At the PBEsol level, rhombohedral ordered Ga₀.₇₅Al₀.₂₅As₀.₂₅Sb₀.₇₅ (space group #160) shows a volume of 27.1 Å³ per atom.
At the PBEsol level, trigonal TiMoAl (space group #156) shows a volume of 15.7 Å³ per atom.
According to PBE, orthorhombic SrPbZr₂O₆ (space group #25) (at 2.5 GPa) has a volume of 14.5 Å³ per atom.
According to MACE-MPA-0 (machine-learned potential), Pb2HfSnO6 (space group I4mm) has a volume of 14.4 Å³ per atom.
At the GFN1-xTB (tight binding) level, trigonal GeSi₃C₃Sn (space group #156) (-1% biaxial strain in the (0001) plane) shows a volume of 13.9 Å³ per atom.
At the PET-OMat-S (machine-learned potential) level, monoclinic Ag₄CuNiSn₂ (space group #6) (-2.4% biaxial strain in the (010) plane) shows a volume of 17.2 Å³ per atom.
At the PBE level, orthorhombic AuAg₈In₂Sb (space group #38) (+0.8% biaxial strain in the (001) plane) shows a volume of 19.6 Å³ per atom.
At the MACE-MPA-0 (machine-learned potential) level, orthorhombic MgSiN₂ (space group #33) shows a volume of 10.9 Å³ per atom.
According to MACE-MPA-0 (machine-learned potential), trigonal Al₃Nb₃C₄ (space group #156) (at 5 GPa) has a volume of 12.4 Å³ per atom.
According to SevenNet-l3i5 (machine-learned potential), rhombohedral Li₈VO₆ (space group #148) (at 2.5 GPa) has a volume of 8.3 Å³ per atom.
At the PBE level, Zn2NiO3 (space group P-3m1) shows a volume of 9.9 Å³ per atom.
According to PET-OMat-S (machine-learned potential), orthorhombic FeRhPtAl (space group #47) (+1% uniaxial strain along [010]) has a volume of 14.0 Å³ per atom.